First-principles data

Crystal; Symmetry; System; Method; Remark; Result
tetragonal Rb5Hg19; I4/m; Au-for-Hg substitution (4-fold site), site fraction 1/19; PET-OMAD-S (machine-learned potential); -; substitution energy E_sub 0.15 eV
tetragonal CaNbRh2; P4/mmm; (110) face, thickness t = 11.1 Å; DFT-r2SCAN; -; density of electronic states g(E) within roughly 0.2 eV on either side of the Fermi level 0.699 states/eV per atom
MgRuFeP2; I-4m2; neutral Fe-on-Mg antisite, 25-atom cell, from the pure elements; DFT-PBEsol; -; defect formation enthalpy ΔHf 2.14 eV
tetragonal Mg2AuIn; P4/mmm; neutral vacant Mg site, supercell size: 32 atoms; DFT-PBEsol; -; density of electronic states g(E) within roughly 0.4 eV on either side of the Fermi level 0.344 states/eV per atom
hexagonal TaNi6Ga; P-6m2; neutral vacant Ni site (site 2 of 2), supercell size: 24 atoms; optB88-vdW; -; density of electronic states g(E) within roughly 0.4 eV on either side of the Fermi level 0.619 states/eV per atom
hexagonal InGaO3; -; Pb-for-In substitution, 25% Pb doping; DFT-r2SCAN; -; "unit cell dimension a 3.353 angstrom; c lattice constant 12.19 angstrom; average bond length at the dopant site (6 nearest neighbors) 2.314 angstrom; atomic volume change ΔΩ/Ω0 3.181 %"
Sc3AuAl2; -; (110) film, about 10 Å thick, with Ga for the outermost Al; DFT-PBEsol; -; computed band gap 0.00 eV
hexagonal Hf3C; P6322; -; DFT-r2SCAN; -; "ρ 12.59 g/cm3; average nearest-neighbor distance ⟨dNN⟩ 2.266 angstrom; unit cell dimension a 5.623 angstrom; c lattice constant 5.276 angstrom; average nearest-neighbor distance around C (CN = 6) 2.266 angstrom"
tetragonal Fe5AlSi4; P4/mmm; (110) face, thickness t = 7.8 Å; DFT-PBEsol; -; density of electronic states g(E) within roughly 0.2 eV on either side of the Fermi level 0.958 states/eV per atom
Ba2GeO2S2; P21/m; (010) surface, 6.1 Å film; DFT-HSE06; -; surface energy per unit area 0.28 J m-2
orthorhombic Ca2Ag5Zn5; Pmmm; Y-for-Ca substitution (next to 10 Ag and 8 Zn), site fraction 1/4; DFT-r2SCAN; -; density of electronic states g(E) within roughly 0.4 eV on either side of the Fermi level 0.432 states/eV per atom
tetragonal Ba2Pt4Ga3Sn; P-4m2; neutral Sn-on-Pt antisite (site 2 of 3), 30-atom supercell, elemental reference states; vdW-DF-C09; doubtful: it includes the strain energy of another functional's geometry; defect formation enthalpy ΔHf 0.80 eV
rhombohedral NiCr2TiO6; R3; -; DFT-HSE06; -; "computed widest band gap in the vicinity of the Fermi level 3.778 eV; computed gap between the highest occupied and lowest unoccupied levels 3.778 eV; highest spin moment of any atom 2.632 μB"
monoclinic ScVP2O8; C2/m; neutral vacant O site (site 2 of 3), 36-atom supercell, elemental reference states; BLYP; doubtful: it includes the strain energy of another functional's geometry; defect formation enthalpy ΔHf 3.75 eV
trigonal Ti3WAl2C2; P3m1; neutral W-on-Al antisite (next to 6 Al and 6 Ti), 32-atom supercell, elemental reference states; DFT-r2SCAN; -; defect formation enthalpy ΔHf 2.16 eV
tetragonal BaAu2SnSb; I-4m2; (100) face, thickness t = 7.1 Å; DFT (LDA); doubtful: it includes the strain energy of another functional's geometry; surface energy per unit area 0.93 J m-2